First-principles data

rhombohedral Bi10Te3 (10-11) surface (space group R-3m), outermost layer Te, subsurface Bi and Bi by r²SCAN+rVV10 → perpendicular relaxation of the outermost tellurium atoms away from the slab's central plane -0.24 Å
tetragonal VHfGe (103) surface (space group I4/mmm), outermost layer half a plane of V, subsurface Ge by r²SCAN → perpendicular relaxation of the outermost vanadium atoms away from the slab's central plane -0.07 Å
orthorhombic Zn4La (110) surface (space group Cmcm), outermost layer Zn, subsurface 2 Zn by r²SCAN → perpendicular relaxation of the outermost zinc atoms away from the slab's central plane -0.24 Å
cubic AlFeCo2 (110) surface (space group Fm-3m), outermost layer AlFeCo2, subsurface AlFeCo2 by r²SCAN → perpendicular relaxation of the outermost iron atoms away from the slab's central plane -0.09 Å, perpendicular relaxation of the outermost aluminum atoms away from the slab's central plane 0.05 Å, perpendicular relaxation of the outermost cobalt atoms away from the slab's central plane 0.01 Å